Calculated properties

An Al atom occupying a Hf lattice site complexed with a F atom occupying an O lattice site in ordered Hf0.5Zr0.5O2 (Pc, No. 7) (polar orthorhombic phase, Hf and Zr in alternate (001) planes, charge -1, spin 1/2, on the O site with 2 Hf and 1 Zr at a mean 2.11 Å, about C1 symmetry, nucleus: Zr with 6 O at 2.05 to 2.25 Å and 1 F at 2.56 Å, with the most spin) was studied in DD-PBE0 on HSE06 geometries (remark: hardly checked against measurements for such a metal; the orbital term is left out, and may be large; the isotropic part lacks core polarization), where its axial ⁹¹Zr hyperfine coupling b (A∥ = a + 2b) equals -16.4 MHz.
A Hf atom occupying a Zr lattice site complexed with a Nb atom occupying a Zr lattice site in m-zirconium dioxide (charge -1, spin 1, about C1 symmetry, nucleus: Zr with 7 O at 2.07 to 2.26 Å, 3.43 Å from the atom with the most spin) was studied in r2SCAN on HSE06 geometries (remark: hardly checked against measurements for such a metal; the isotropic part lacks core polarization; in a test radical the isotropic part was over 25% off the all-electron value), where its axial ⁹¹Zr hyperfine coupling b (A∥ = a + 2b) equals 0.21 MHz.